Calculated properties

Calculations on W$_\text{Hf}$ (site 1 of 3) in VHf$_{3}$N$_{4}$ (R$\bar{3}$m) (x_W = 5.56%) with EV93 yield a density of states within about 0.4 eV of the Fermi energy of 0.409 states/eV per atom.

Calculations on CuAsO$_{4}$ (I4$_{1}$md) with PBEsol yield a formation energy from the elements of -0.83 eV atom⁻¹.

With HSE06, we obtain for Cd$_{2}$Rb$_{3}$Cl$_{7}$ (I4/mmm) a formation energy from the elements of -1.69 eV atom⁻¹.

Calculations on a neutral Nb vacancy (site 2 of 2) in Ti2Nb3CN4 (P-6m2) (40-atom cell) with v2-sregTM yield a density of states within about 0.4 eV of the Fermi energy of 0.456 states/eV per atom.

With HSEsol, we obtain for the (010) W$_{3}$Ti surface (Immm) (8.9-Å-thick slab) a calculated band-gap energy of 0.00 eV.

With HSE06, we obtain for Sn substituting for Bi (3-fold site) in CaBi2TiO6 (R3) (1 in 6) a calculated largest eigenvalue gap in the neighborhood of the Fermi level of 1.425 eV, a calculated highest occupied to lowest unoccupied eigenvalue gap of 1.416 eV, a net magnetic moment of the simulation cell (spin only) of 1 μB and a largest on-site spin moment of 0.389 μB.

With PBEsol, we obtain for Va$_\text{Ni}^{×}$ in NiEuGe$_{3}$ (I4mm) (simulation box of 25 atoms) a mean outward NN displacement Δr around the defect of -0.132 Å and a largest atomic shift in the host crystal of 0.162 Å.

With HSE06, we obtain for the (11$\bar{2}$0) SnTa$_{4}$C$_{2}$P surface (P$\bar{6}$m2) (8.1-Å-thick slab) a work function φ of 4.22 eV.

With HISS, we obtain for Hf8C3N4 (C2/m) a density of states within about 0.4 eV of the Fermi energy of 0.176 states/eV per atom.

Calculations on the (010) SnTa$_{2}$O$_{6}$ surface (C2/m) (7.7-Å-thick slab) with mBEEF yield an ionization potential of 6.05 eV.

Calculations on the (100) Tl$_{2}$CaBr$_{4}$ surface (C2/m) (12.2-Å-thick slab) with GAM yield an ionization potential of 6.06 eV.

With PBEsol, we obtain for Cl$_\text{B}$ in yttrium hexaboride (Pm$\bar{3}$m) (on 1 of 24 sublattice sites) a mean dopant-site bond length (CN = 5) of 2.363 Å and a ΔV$_{atom}$/V$_{atom}$ of 6.483 %.